Computed values

According to transition-state theory on HSE06-D3(BJ)//r2SCAN+rVV10 (no better than guessing on published processes), the initial uptake of SiH4 with no inhibitor on bare Si(100), with buckled dimers (p(2×2)) versus amorphous SiO2 with 4.1 OH per nm² (precursor at 10 Pa) (remark: r2SCAN+rVV10 missed its lab check on sticking probabilities; first steps on ideal surfaces, not a film's selectivity; one patch of a glass that a learned potential made; the slab has a lower form; this approach missed its lab check on selectivity) has a log10 of the uptake rate on bare Si over that on SiO2 (400 °C) of 10.8, a log10 of the uptake rate on bare Si over that on SiO2 (500 °C) of 9.4 and a log10 of the uptake rate on bare Si over that on SiO2 (600 °C) of 7.6.